We ran HISS on La3NbO7 (Pnma, no. 62) (+1.2% biaxial strain in the (100) plane) and found that its computed Eg^dir is 5.209 eV and its harmonic average of the effective mass of holes over crystal directions is 2.665 mₑ. When hemusite (Cu6SnMoS8) (at 6 GPa) is calculated with LC-ωPBE, the computed Eg^dir is 6.685 eV. We ran HSE on Sr3MgFe2O9 (P-3m1, no. 164) and found that its computed Eg^dir is 1.630 eV and its maximum local spin moment is 2.771 Bohr magnetons. We ran DD-PBE0 on C6H14N2 (P21/c, no. 14) and found that its computed Eg^dir is 7.895 eV. We ran PBEsol+SOC on GaAl3As2P2 (Pm, no. 6) (-4.5% uniaxial strain along [010], other dimensions held) and found that its computed Eg^dir is 0.889 eV. When GeAsSe (Pnna, no. 52) (+3% uniaxial strain along [100]) is calculated with HSE06+D3(BJ), the computed Eg^dir is 2.333 eV. We ran PBEsol+D3 on C3H20N4S10 (Fmm2, no. 42) (at 0.5 GPa) and found that its computed Eg^dir is 1.621 eV. We ran HSE on PtZrSe3Te (Pm, no. 6) (+0.75% uniaxial strain along [001]) (remark: doubtful) and found that its computed Eg^dir is 0.351 eV.